DFT results

Task: estimate the rev-vdW-DF2 result for a 180°-twisted PtS2 bilayer shifted halfway from AbC AcB to AbC BaC stacking (stacking listed bottom to top, anions in uppercase, symmetric dual-gate doping, electronic temperature 300 K, fixed atomic positions) (remark: not checked against measurements).
Answer: electronic free energy relative to AbC AcB stacking with 3×10¹³ holes per cm² 26.35 meV per unit cell, electronic free energy relative to AbC AcB stacking with 1×10¹³ holes per cm² 25.68 meV per unit cell, electronic free energy relative to AbC AcB stacking with 0.3×10¹³ holes per cm² 25.38 meV per unit cell, electronic free energy relative to AbC AcB stacking with no carriers 25.24 meV per unit cell, electronic free energy relative to AbC AcB stacking with 0.3×10¹³ electrons per cm² 25.16 meV per unit cell and electronic free energy relative to AbC AcB stacking with 1×10¹³ electrons per cm² 24.98 meV per unit cell

Q: What does LDA give for a 180°-twisted PtSe2 bilayer shifted halfway from AbC AcB to AbC BaC stacking (stacking listed bottom to top, anions in uppercase, symmetric dual-gate doping, electronic temperature 300 K, fixed atomic positions) (remark: not checked against measurements)?
A: The electronic free energy relative to AbC AcB stacking with 3×10¹³ holes per cm² is 37.73 meV per unit cell, the electronic free energy relative to AbC AcB stacking with 1×10¹³ holes per cm² is 37.16 meV per unit cell, the electronic free energy relative to AbC AcB stacking with 0.3×10¹³ holes per cm² is 36.88 meV per unit cell, the electronic free energy relative to AbC AcB stacking with no carriers is 36.75 meV per unit cell, the electronic free energy relative to AbC AcB stacking with 0.3×10¹³ electrons per cm² is 36.57 meV per unit cell and the electronic free energy relative to AbC AcB stacking with 1×10¹³ electrons per cm² is 36.17 meV per unit cell.